{"formula": "12-cation-layer unsupported (110) slab of anatase TiO2 (space group I41/amd)", "case": "1 H2O adsorbed on each surface per 25 Å² cell", "xc": "LDA on r2SCAN+rVV10 geometries", "remark": "not checked against measurements; these methods wrongly put other TiO2 phases below rutile", "energy relative to the bulk rutile (P42/mnm) phase and free H2O at 0 K [meV per cation]": 35.1, "energy of the crystal that it was cut from relative to the bulk rutile (P42/mnm) phase [meV per cation]": -35.8}